Calculated properties

Crystal  Space group  Functional  Result
BaLu2Si3O10  P21/m  r2SCAN  average Bader volume of Ba 24.7 Å³; average Bader volume of Lu 12.2 Å³; average Bader volume of Si 2.8 Å³; average Bader volume of O 15.4 Å³
KCaCrF6  P-31c  r²SCAN+U  average Bader volume of K 20.7 Å³; average Bader volume of Ca 12.2 Å³; average Bader volume of Cr 7.5 Å³; average Bader volume of F 17.2 Å³
LaCoRh2Ga4  R-3m  r2SCAN  average Bader volume of La 23.6 Å³; average Bader volume of Co 11.8 Å³; average Bader volume of Rh 20.0 Å³; average Bader volume of Ga 15.0 Å³
TaNb14Rh  Cmmm  r2SCAN  average Bader volume of Ta 18.4 Å³; average Bader volume of Nb 17.4 Å³; average Bader volume of Rh 20.9 Å³